Simulation summary

monoclinic Fr₂S₃U (C2/m); r²SCAN+rVV10 shifted to the HSE06 gap; refractive index at 589 nm (nearly perpendicular to the ab plane) 2.11; refractive index at 589 nm (along b) 2.23; refractive index at 589 nm (at 7° from a) 2.29
orthorhombic Co₂RhS₄ (Imma); r²SCAN shifted to the HSE06 gap; refractive index at 589 nm (along a) 3.04; refractive index at 589 nm (along b) 3.97; refractive index at 589 nm (along c) 3.40
orthorhombic La₃O₁₆V₄Y (C222); r²SCAN shifted to the HSE06 gap; refractive index at 589 nm (along a) 2.17; refractive index at 589 nm (along b) 2.00; refractive index at 589 nm (along c) 2.00
monoclinic K₂PmS₄Y (P2/m); r²SCAN+rVV10 shifted to the HSE06 gap; refractive index at 589 nm (perpendicular to the ab plane) 2.17; refractive index at 589 nm (along b) 2.31; refractive index at 589 nm (along a) 2.31
orthorhombic AgAlF₅ (Immm); r²SCAN shifted to the HSE06 gap; refractive index at 589 nm (along a) 1.58; refractive index at 589 nm (along b) 1.52; refractive index at 589 nm (along c) 1.64
orthorhombic FrZnCmTe₃ (Cmcm); r²SCAN+rVV10 shifted to the HSE06 gap; refractive index at 589 nm (along a) 2.95; refractive index at 589 nm (along b) 2.67; refractive index at 589 nm (along c) 2.94
Ba2BiI (R-3m); r²SCAN shifted to the HSE06 gap with spin–orbit coupling; refractive index at 589 nm (across c) 2.68; refractive index at 589 nm (along c) 2.93
monoclinic CuS₂Y (P2₁/c); r²SCAN shifted to the HSE06 gap; refractive index at 589 nm (nearly perpendicular to the bc plane) 2.96; refractive index at 589 nm (along b) 3.10; refractive index at 589 nm (at 3° from c) 3.12
tetragonal F₇Ni₂RbTl₂ (I4/mmm); r²SCAN+U shifted to the HSE06 gap; refractive index at 589 nm (across c) 1.80; refractive index at 589 nm (along c) 1.79
monoclinic Ca₃F₈K₂ (C2/m); r²SCAN shifted to the HSE06 gap; refractive index at 589 nm (perpendicular to the bc plane) 1.36; refractive index at 589 nm (along c) 1.38; refractive index at 589 nm (along b) 1.38
monoclinic ordered NaGaTe₀.₅Se₁.₅ (C2); r²SCAN+rVV10 shifted to the HSE06 gap; refractive index at 589 nm (at 10° from a) 2.46; refractive index at 589 nm (along b) 2.55; refractive index at 589 nm (nearly perpendicular to the ab plane) 2.57
orthorhombic AgCaS₄Ta (Cmcm); r²SCAN+rVV10 shifted to the HSE06 gap; refractive index at 589 nm (along a) 2.46; refractive index at 589 nm (along b) 2.49; refractive index at 589 nm (along c) 2.69
monoclinic FNTl (P2₁/c); r²SCAN+rVV10 shifted to the HSE06 gap; refractive index at 589 nm (at 4° from a) 1.79; refractive index at 589 nm (along b) 1.89; refractive index at 589 nm (nearly perpendicular to the ab plane) 1.91
monoclinic CaF₈In₂ (C2/m); r²SCAN shifted to the HSE06 gap; refractive index at 589 nm (at 30° from c) 1.55; refractive index at 589 nm (at 18° from a) 1.57; refractive index at 589 nm (along b) 1.58
triclinic C₂₈H₃₀N₄NiO₈ (P1̄); r²SCAN+rVV10 shifted to the HSE06 gap; refractive index at 589 nm (at 30° from c) 1.66; refractive index at 589 nm (at 35° from b) 1.69; refractive index at 589 nm (at 26° from a) 1.88
tetragonal CsGaI₄ (I4̄); r²SCAN+rVV10 shifted to the HSE06 gap; refractive index at 589 nm (across c) 2.07; refractive index at 589 nm (along c) 2.04